amorphous InGaZnO4 of low density (5.24 g/cm³), O atom (bonded to 2 In and 1 Ga; 2.09 Å from the defect) at interstitial H (charge -1; as a hydroxyl; nearest metals Zn at 2.7 Å, In at 2.7 Å, Ga at 3.0 Å, Ga at 3.1 Å and In at 3.2 Å) | r2SCAN meta-GGA (remark: such values missed their lab check; a learned potential made the glass; metals trap two of the electrons, and in HSE06 such forms are almost never as stable as charge +1; includes a lasting rearrangement of the glass) | ¹⁷O quadrupolar coupling constant C_Q: 4.53 MHz | electric field gradient asymmetry parameter: 0.57